Calculated properties

[r²SCAN] BaMgSn (No. 129): volume = 33.3 Å³/atom